Simulation summary

Compound & Symmetry & System & Method & Remark & Result \\
\hline
Pb$_{6}$SiO$_{8}$ & #216 & - & r²SCAN & - & mean atomic volume 20 Å^3/atom \\
Cd$_{2}$Hg$_{2}$S$_{3}$Se & #6 & (010)-plane biaxial strain: -0.75% & r²SCAN & - & elastic strain energy 0.846 meV per atom; average in-plane stress (σ$_{xx}$ + σ$_{yy}$)/2 (tensile > 0) -0.601 GPa \\
NiAg$_{2}$CuO$_{4}$ & #10 & - & r²SCAN & doubtful & formation energy -0.7 eV per atom \\
Ni7Al & I4/mmm & - & GGA-PBEsol & - & electronic DOS in a window of about ±0.2 eV centered on the Fermi energy 1.277 states/eV per atom; near-E$_{F}$ spin polarization -68.16 %; highest spin magnetic moment among all atomic sites 0.476 μB \\
In2O3 & Cmc21 & +1.5% biaxial strain in the (001) plane & HSE06 & - & maximum first-shell O–neighbour separation r$_{max}$ 2.103 Å; strain component in the direction normal to (001) -1.135 % \\
SrCrMoO6 & Cm & - & r2SCAN-L & - & magnetic moment 0.2 μB/atom \\
Hg$_{3}$SeTe$_{2}$ & #119 & shear strain of +1.2% between the [100] and [001] directions & Stillinger-Weber (force field) & - & elastic strain energy 0.271 meV per atom; shearing stress 0.228 GPa \\
CdSc$_{2}$O$_{4}$ & #111 & - & WC & - & formation energy -2.6 eV per atom \\
ZrRuCo$_{4}$ & #216 & (001)-plane biaxial strain: +1% & r²SCAN & - & magnetic moment 1.2 μB/atom \\
HfTi$_{2}$O$_{6}$ & #12 & - & GGA-PBEsol & - & mean atomic volume 11 Å^3/atom \\
Co2PtNi3 & P3m1 & -3.6% biaxial strain in the (0001) plane & GGA-PBEsol & - & magnetic moment 0.9 μB/atom \\
Li2MgSiS4 & I-4 & -1% biaxial strain in the (001) plane & HSE06 & - & strain component in the direction normal to (001) 1.252 % \\